Calculated properties

Compound & Space group & Method & Remark & Direction-averaged hole mass m$_h$ (harmonic mean) [m_0] \\
\hline
MgZn2SSe2 & I-4m2 & mBEEF & - & 0.447 \\
MgZn$_2$BaSi$_2$O$_8$ & P-3 & mBJ & doubtful & 5.057 \\